Computed values

Q: What does WC give for LiAgGa2S4 in I-4?
A: The calculated smallest direct gap is 1.943 eV.

Q: What does DFT-PBEsol give for SrCdCu2As2 in P-3m1 (remark: without LO-TO splitting)?
A: The highest zone-center phonon frequency is 196 cm-1.

Task: estimate the MACE-MPA-0 (machine-learned potential) result for Ag3Tl2BiO6 in C2/m.
Answer: shear modulus (Hill average) 20.79 GPa, Young's modulus (Hill average) 57.72 GPa, highest zone-centre vibration of the computed cell 473.3 cm⁻¹, Poisson's ratio (Hill average) 0.389, longitudinal speed of sound in a polycrystal 3.732 km/s and transverse speed of sound in a polycrystal 1.593 km/s

Task: estimate the DFT-HSE06 result for CuAl3Ga2O8 in Imm2.
Answer: mean electron effective mass 0.34 m_e

Task: estimate the DD-r²SCANH result for KYS2 in R-3m (+1% biaxial strain in the (11-20) plane).
Answer: calculated smallest direct gap 4.895 eV

Task: estimate the DFT-PBEsol result for Y2ZrO5 in Cmc21 (constrained to the Bi2ZrO5 lattice) (remark: without LO-TO splitting).
Answer: highest zone-center phonon frequency 811 cm-1

Q: What does optB86b-vdW give for GaAlB2N4 in Amm2 (biaxially strained by -2.25% in the (001) plane)?
A: The volume is 8.1 Å³/atom.

Q: What does DFT-PBEsol give for V3Mo5 in P4/mmm (8 GPa) (remark: without LO-TO splitting)?
A: The highest zone-center phonon frequency is 323 cm-1.